Relaxed structures from a DFT study of cyclo[C(CH3)N(CH3)SiHN(CH3)] adsorbed on Ni(111)

They can include metastable forms and reference structures, such as a clean host or a free molecule. Learned potentials proposed many of the starting structures, and made any amorphous part.

A slab (C4H10N2Ni64Si, net moment 38.6 μB), relaxed in rev-vdW-DF2 with the first 32 atoms held:
81
Lattice="9.8909 0 0 -4.9455 8.5658 0 0 0 22.5" pbc="T T F"
Ni 0 0 6
Ni 2.473 0 6
Ni 4.946 0 6
Ni 7.418 0 6
Ni -1.236 2.141 6
Ni 1.236 2.141 6
Ni 3.709 2.141 6
Ni 6.182 2.141 6
Ni -2.473 4.283 6
Ni 0 4.283 6
Ni 2.473 4.283 6
Ni 4.946 4.283 6
Ni -3.709 6.424 6
Ni -1.236 6.424 6
Ni 1.236 6.424 6
Ni 3.709 6.424 6
Ni 0 1.428 8.019
Ni 2.473 1.428 8.019
Ni 4.946 1.428 8.019
Ni 7.418 1.428 8.019
Ni -1.236 3.569 8.019
Ni 1.236 3.569 8.019
Ni 3.709 3.569 8.019
Ni 6.182 3.569 8.019
Ni -2.473 5.71 8.019
Ni 0 5.71 8.019
Ni 2.473 5.71 8.019
Ni 4.946 5.71 8.019
Ni -3.709 7.852 8.019
Ni -1.236 7.852 8.019
Ni 1.236 7.852 8.019
Ni 3.709 7.852 8.019
Ni 1.239 0.709 10.031
Ni 3.715 0.709 10.029
Ni 6.188 0.709 10.031
Ni 8.659 0.714 10.036
Ni 0.005 2.856 10.04
Ni 2.477 2.853 10.033
Ni 4.953 2.853 10.028
Ni 7.427 2.856 10.034
Ni -1.227 4.991 10.032
Ni 1.238 4.993 10.04
Ni 3.714 4.996 10.031
Ni 6.192 4.993 10.028
Ni -2.465 7.132 10.028
Ni 0.002 7.13 10.035
Ni 2.475 7.134 10.037
Ni 4.952 7.134 10.034
Ni 1.249 2.134 12.031
Ni 3.719 2.136 12.03
Ni 6.187 2.136 12.02
Ni 8.659 2.126 12.037
Ni 2.487 4.276 12.03
Ni 4.95 4.279 12.021
Ni 1.25 6.43 12.038
Ni 3.715 6.421 12.037
Ni 6.176 6.427 12.023
Ni -4.94 8.562 12.036
Ni -2.467 8.564 12.018
Ni 0.006 8.562 12.026
Ni 2.478 8.563 12.038
Ni -2.468 4.28 12.059
Ni 0.017 4.271 12.084
Ni -1.229 6.42 12.062
Si -1.298 5.043 13.947
H -0.076 4.49 14.647
H 6.795 2.432 14.729
H -2.457 8.428 14.812
H -0.707 8.131 14.865
H 5.344 3.427 14.964
N 7.208 4.438 15.058
N -1.847 6.413 15.104
C 6.384 3.277 15.301
C -1.668 7.832 15.306
C -2.838 5.656 15.586
H 5.111 6.462 15.783
H 6.385 3.006 16.371
C 5.925 6.11 16.442
H -1.652 8.078 16.381
H 5.534 5.288 17.055
H -3.667 6.944 17.088

A slab (C4H10N2Ni64Si, net moment 38.3 μB), relaxed in rev-vdW-DF2 with the first 32 atoms held:
81
Lattice="9.8909 0 0 -4.9455 8.5658 0 0 0 22.5" pbc="T T F"
Ni 0 0 6
Ni 2.473 0 6
Ni 4.946 0 6
Ni 7.418 0 6
Ni -1.236 2.141 6
Ni 1.236 2.141 6
Ni 3.709 2.141 6
Ni 6.182 2.141 6
Ni -2.473 4.283 6
Ni 0 4.283 6
Ni 2.473 4.283 6
Ni 4.946 4.283 6
Ni -3.709 6.424 6
Ni -1.236 6.424 6
Ni 1.236 6.424 6
Ni 3.709 6.424 6
Ni 0 1.428 8.019
Ni 2.473 1.428 8.019
Ni 4.946 1.428 8.019
Ni 7.418 1.428 8.019
Ni -1.236 3.569 8.019
Ni 1.236 3.569 8.019
Ni 3.709 3.569 8.019
Ni 6.182 3.569 8.019
Ni -2.473 5.71 8.019
Ni 0 5.71 8.019
Ni 2.473 5.71 8.019
Ni 4.946 5.71 8.019
Ni -3.709 7.852 8.019
Ni -1.236 7.852 8.019
Ni 1.236 7.852 8.019
Ni 3.709 7.852 8.019
Ni 1.254 0.726 10.006
Ni 3.722 0.711 10.033
Ni 2.463 2.845 10.043
Ni 4.946 2.844 10.025
Ni 7.424 2.85 10.026
Ni -1.227 4.994 10.024
Ni 1.246 4.998 10.024
Ni 3.702 4.989 10.023
Ni 6.176 4.993 10.018
Ni -2.47 7.14 10.034
Ni 0.009 7.138 10.027
Ni 4.946 7.127 9.998
Ni 6.221 0.696 10.083
Ni 8.655 0.72 10.056
Ni -0.002 2.844 10.06
Ni 2.484 7.167 10.069
Ni -4.858 8.509 11.943
Ni 3.696 2.138 12.034
Ni 6.141 2.158 12.006
Ni -2.491 4.322 11.991
Ni 0.024 4.313 12.018
Ni 2.463 4.264 12.032
Ni 4.936 4.276 12.024
Ni -1.225 6.427 12.031
Ni 1.239 6.422 12.024
Ni 3.725 6.388 11.988
Ni 6.193 6.402 12.025
Ni -2.447 8.556 12.047
Ni -0.007 8.553 12.026
Ni 1.226 2.109 12.14
Ni -1.273 2.225 12.102
Ni 7.433 0.018 12.361
Si -0.014 0.99 13.858
N 8.369 2.083 14.079
C 7.459 0.983 14.225
N 3.339 8.431 14.182
H 7.301 3.83 14.655
H -0.816 3.94 14.706
H 3.829 6.461 14.664
H 5.639 1.97 14.801
H 5.593 0.201 14.939
C -1.669 3.278 14.909
H 2.108 6.853 14.899
C 3.132 7.243 15.003
C 6.231 1.085 15.074
H 0.639 0.957 15.215
H -1.679 3.012 15.982
H 6.515 1.161 16.141
H 3.336 7.479 16.063

A slab (C4H10N2Ni64Si, net moment 37.7 μB), relaxed in rev-vdW-DF2 with the first 32 atoms held:
81
Lattice="9.8909 0 0 -4.9455 8.5658 0 0 0 22.5" pbc="T T F"
Ni 0 0 6
Ni 2.473 0 6
Ni 4.946 0 6
Ni 7.418 0 6
Ni -1.236 2.141 6
Ni 1.236 2.141 6
Ni 3.709 2.141 6
Ni 6.182 2.141 6
Ni -2.473 4.283 6
Ni 0 4.283 6
Ni 2.473 4.283 6
Ni 4.946 4.283 6
Ni -3.709 6.424 6
Ni -1.236 6.424 6
Ni 1.236 6.424 6
Ni 3.709 6.424 6
Ni 0 1.428 8.019
Ni 2.473 1.428 8.019
Ni 4.946 1.428 8.019
Ni 7.418 1.428 8.019
Ni -1.236 3.569 8.019
Ni 1.236 3.569 8.019
Ni 3.709 3.569 8.019
Ni 6.182 3.569 8.019
Ni -2.473 5.71 8.019
Ni 0 5.71 8.019
Ni 2.473 5.71 8.019
Ni 4.946 5.71 8.019
Ni -3.709 7.852 8.019
Ni -1.236 7.852 8.019
Ni 1.236 7.852 8.019
Ni 3.709 7.852 8.019
Ni 1.245 0.712 10.023
Ni 3.709 0.707 10.011
Ni 6.186 0.706 10.008
Ni 8.667 0.709 10.025
Ni 0.007 2.855 10.024
Ni 2.48 2.872 10.04
Ni 4.952 2.863 10.021
Ni 7.425 2.862 10.027
Ni -1.233 4.994 10.029
Ni 1.258 4.985 10.045
Ni -2.478 7.127 10.035
Ni 0.003 7.128 10.014
Ni 2.494 7.125 10.034
Ni 3.716 4.993 10.057
Ni 6.172 4.999 10.077
Ni 4.946 7.123 10.067
Ni 0.002 0.037 12.038
Ni 2.499 0.016 12.035
Ni 7.418 0.018 11.994
Ni -1.226 2.146 12.025
Ni 3.708 2.096 11.972
Ni 6.216 2.104 11.991
Ni 1.241 2.159 12.02
Ni -2.443 4.273 12.049
Ni 0.005 4.277 12.028
Ni -1.211 6.415 12.025
Ni 1.209 6.432 11.994
Ni 0.008 8.555 12.003
Ni 4.957 4.19 12.112
Ni 3.665 6.441 12.12
Ni 2.469 4.286 12.204
Ni -3.67 6.426 12.155
H -3.684 7.931 12.95
N 4.465 4.048 14.043
N 3.518 6.066 14.04
C 3.132 4.649 14.055
Si 5.375 5.673 14.085
H 4.115 1.986 14.437
H 1.739 7.096 14.584
H 5.788 2.556 14.67
H 3.256 8.015 14.743
C 4.731 2.827 14.805
C 2.799 7.025 14.883
H 1.962 3.12 15.014
H 1.209 4.723 15.017
C 2.166 4.194 15.12
H 4.528 2.984 15.878
H 2.863 6.742 15.948
H 2.572 4.382 16.133
